Calculated properties

Q: What does PET-OMAD-S (machine-learned potential) give for the (11-20) LaHg<sub>2</sub> surface (P6/mmm) (10.0 Å thick)?
A: The surface energy is 0.8 J/m².

Q: What does SevenNet-0 (machine-learned potential) give for a neutral Zn vacancy (10-fold site) in SrAg9Zn3 (C2/m) (26-atom cell, from the pure elements)?
A: The formation energy is 0.8 eV.

Q: What does DFT-PBEsol give for an As<sub>Nb</sub> center in L12 NbRu<sub>3</sub> (1-in-8 replacement) (remark: doubtful)?
A: The substitution energy is 1.5 eV.

Q: What does r2SCAN-L give for ErAu<sub>4</sub> (I4/m)?
A: The density of states within about 0.2 eV of the Fermi level is 1.331 states/eV per atom, the spin polarisation near the Fermi level is -78.00 % and the largest spin moment on one atom is 2.703 μB.

Task: estimate the r2SCAN+SOC result for a W<sub>i</sub><sup>0</sup> center in hP16-tungsten triboride (P6<sub>3</sub>/mmc) (48-atom simulation cell).
Answer: density of states within about 0.4 eV of the Fermi level 0.220 states/eV per atom

Q: What does hybrid DFT (HSE06) give for the (100) ordered Sr<sub>0.5</sub>Ca<sub>0.5</sub>TiO<sub>3</sub> surface (I-42m) (10.8 Å thick)?
A: The calculated smallest direct gap is 4.030 eV.

Task: estimate the optB88-vdW result for a Cu<sub>Ag</sub><sup>0</sup> center (site 2 of 4) in Ag<sub>7</sub>Cu<sub>2</sub> (C2/m) (supercell size: 36 atoms, chemical potential limit: Cu-rich) (remark: doubtful: it includes the strain energy of another functional's geometry).
Answer: formation energy 0.3 eV

Task: estimate the MACE-MPA-0 (machine-learned potential) result for the (100) SrRuNiSi<sub>2</sub> surface (I-4m2) (4.0 Å thick).
Answer: surface energy 1.3 J/m²

Q: What does DFT-PBEsol give for a V<sub>Mo</sub><sup>0</sup> center in La<sub>2</sub>GeMoO<sub>8</sub> (I-4) (48-atom host supercell, chemical potentials taken from the elemental phases)?
A: The formation energy is 17.0 eV.

Q: What does DFT-PBEsol give for a thin film exposing the (0001) face of VCo<sub>3</sub> (film thickness ~14 Å) (remark: doubtful)?
A: The lattice constant a is 4.917 Å, the mean distance to the nearest neighbour is 2.399 Å and the height between the outermost atoms is 11.92 Å.

Task: estimate the DFT (r2SCAN) result for the (100) surface plane of yttrium ruthenium fluoride Y₂RuF₂ (I4/mmm) (5.2 Å film).
Answer: density of states within about 0.2 eV of the Fermi level 0.817 states/eV per atom

Q: What does HISS give for the (110) Li<sub>8</sub>Pb<sub>3</sub> surface (C2/m) (4.0 Å thick)?
A: The work function is 3.0 eV.

Task: estimate the DFT (r2SCAN) result for a Pb<sub>Tl</sub> center in Na<sub>2</sub>AgTlF<sub>6</sub> (R3) (1-in-4 replacement).
Answer: lattice constant a 5.847 Å, lattice constant c 15.14 Å, mean distance from the doped site to its 6 nearest neighbours 2.400 Å and change in volume per atom 0.015 %

Q: What does DFT (r2SCAN) give for an As<sub>P</sub><sup>0</sup> center (next to 4 B) in AlB<sub>2</sub>P<sub>2</sub>As (P2<sub>1</sub>) (48-atom simulation cell)?
A: The mean outward shift of the defect site's first shell of neighbours is 0.077 Å and the largest shift of a host atom is 0.084 Å.

Task: estimate the r2SCAN+SOC result for TaNbVW (F-43m).
Answer: formation energy 0.0 eV per atom

Task: estimate the SevenNet-0 (machine-learned potential) result for the (010) YNiGa surface (Pnma) (8.5 Å thick).
Answer: surface energy 1.1 J/m²

Task: estimate the MS-PBEl result for W substituting for V in Hf2VN3 (P-3m1) (1 in 4) (remark: doubtful).
Answer: density of states within about 0.4 eV of the Fermi level 0.498 states/eV per atom

Task: estimate the hybrid DFT (HSE06) result for C substituting for N (next to 6 Al) in YSc2Al3N6 (P-3m1) (1 in 24) (remark: doubtful: it includes the strain energy of another functional's geometry).
Answer: substitution energy 3.9 eV

Task: estimate the DFT (LDA) result for a Ta<sub>Nb</sub> center in Hf<sub>2</sub>NbSb (P4/mmm) (with 25% tantalum).
Answer: density of states within about 0.4 eV of the Fermi level 0.693 states/eV per atom

Task: estimate the DFT (r2SCAN) result for Ni<sub>2</sub>Al (Pnma).
Answer: volume 11 Å³ per atom

Task: estimate the DFT-PBEsol result for the (010) ordered Mg<sub>0.5</sub>Zn<sub>0.5</sub>S surface (Pmc2<sub>1</sub>) (6.8 Å thick).
Answer: electron affinity 3.4 eV

Q: What does HSE03 give for Ge<sub>7</sub>C (Imm2)?
A: The calculated gap between filled and empty levels is 0.028 eV.

Task: estimate the DFT-PBEsol result for Sb substituting for S (site 3 of 3) in MgCdSSe (P3m1) (1 in 9).
Answer: substitution energy 3.5 eV

Q: What does DFT (r2SCAN) give for MnGa<sub>2</sub>S<sub>3</sub>Te (P1)?
A: The lattice constant a is 5.555 Å, the lattice constant b is 5.758 Å and the lattice constant c is 6.504 Å.

Q: What does DFT (r2SCAN) give for a V<sub>K</sub><sup>0</sup> center (12-fold site) in Ruddlesden-Popper K<sub>3</sub>Cu<sub>2</sub>F<sub>7</sub> (24-atom simulation cell)?
A: The mean outward shift of the defect site's first shell of neighbours is 0.035 Å and the largest shift of a host atom is 0.109 Å.

Task: estimate the DFT (r2SCAN) result for the (010) surface of Ag5Cu4 (Fmmm) (8.1 Å film).
Answer: surface energy 1.2 J/m²

Task: estimate the r2SCAN+D3(BJ) result for a neutral Sb vacancy in Bi2Sb2Se3Te3 (C2/m) (30-atom cell) (remark: doubtful: the moment doesn't fit the electron count, so bands are partly filled on this k-mesh).
Answer: net spin moment of the cell 0.776 μB and largest spin moment on one atom 0.098 μB

Task: estimate the DFT (r2SCAN) result for a H<sub>O</sub> center (site 1 of 2) in CdBi<sub>2</sub>PbO<sub>6</sub> (R3) (1-in-24 replacement).
Answer: net spin moment of the cell 1 μB and largest spin moment on one atom 0.200 μB

Experiment gives PdBiSe (P213) a band gap of 0 eV (a metal, no gap).
Task: estimate the hybrid DFT (HSE06) result for padmaite (PdBiSe).
Answer: calculated band gap 0.0 eV

Q: What does DFT-PBEsol give for Ba<sub>6</sub>Pt<sub>2</sub>Au (P-31m)?
A: The volume is 44 Å³ per atom.

Task: estimate the N12 result for a V<sub>Se</sub><sup>0</sup> center (site 2 of 3) in Pb<sub>7</sub>S<sub>4</sub>Se<sub>3</sub> (Cm) (42-atom host supercell, chemical potentials taken from the elemental phases) (remark: doubtful: it includes the strain energy of another functional's geometry).
Answer: formation energy 2.1 eV

Q: What does DFT (r2SCAN) give for Hf4NbMoC5N (P1)?
A: The formation energy is -0.8 eV per atom.